First-principles data

alpha-MnO4S, +3% shear deformation between [010] and [100]; DFT (PBEsol); net spin moment: 0.83 μB/atom
HoBi2O4I (P4/mmm); DFT (PBEsol); net spin moment: 0.50 μB/atom
CoGeO3 (Cmcm); DFT (r2SCAN) (remark: not the ground state); net spin moment: 0.60 μB/atom
FeBr3 (R-3), at 2 GPa; LAK; net spin moment: 0.00 μB/atom
AlMnPt (P6_3/mmc); AM05+SOC; net spin moment: 1.21 μB/atom
C6Mn23 (Fm-3m), under 4.5 GPa pressure; DFT (PBEsol) (remark: doubtful); net spin moment: 0.35 μB/atom
Co5Pt6 (Immm); DFT (r2SCAN); net spin moment: 1.16 μB/atom
MnNi3Pt2 (Pmmm), under 4 GPa pressure; DFT (r2SCAN) (remark: doubtful: two programs disagree under PBEsol); net spin moment: 1.15 μB/atom
BaCuFeLuO5 (P4mm), +1.5% axial strain in the [110] direction; hybrid DFT (HSE06) (remark: not the ground state); net spin moment: 0.56 μB/atom
Br12CrCs4Sn (R-3m); DFT (PBEsol); net spin moment: 0.12 μB/atom
Ni2MnFe (Pmmm); mBEEF; net spin moment: 1.90 μB/atom
Ni5Si (Cmmm), ferromagnetic; TASK; net spin moment: 0.29 μB/atom
Ga4MnRh2 (P4/mmm); DFT (r2SCAN); net spin moment: 0.00 μB/atom
Al2CoGd (Cmmm); DFT (PBEsol); net spin moment: 1.79 μB/atom
AlMn3Ta2 (P4/mmm), (110)-plane biaxial strain: -3.6%, cell clamped out of plane; DFT (r2SCAN); net spin moment: 0.56 μB/atom
C14H8Fe2N6O4S4 (P-1), under 2 GPa pressure; DD-RSH-CAM; net spin moment: 0.05 μB/atom
F6In2MoNa (Fm-3m); DFT (PBEsol); net spin moment: 0.30 μB/atom
Fe3Ir (P4/mmm); TM; net spin moment: 2.25 μB/atom
HfNbCrN3 (C2/c); DFT (r2SCAN); net spin moment: 0.49 μB/atom
Al4Fe5Pb (P4/mmm); DFT-LDA; net spin moment: 0.57 μB/atom
AgFe2Ga3 (P4/mmm), at the lattice parameters of Fe2AgAl3; hybrid DFT (HSE06); net spin moment: 0.75 μB/atom
AlCoCr3Se8Zn (R3m); DFT (PBEsol) (remark: not the ground state); net spin moment: 0.81 μB/atom
TaFe (Pm-3m), spins parallel; hybrid DFT (HSE06); net spin moment: 0.49 μB/atom
GeMnMo (P-62m); DFT-LDA; net spin moment: 0.48 μB/atom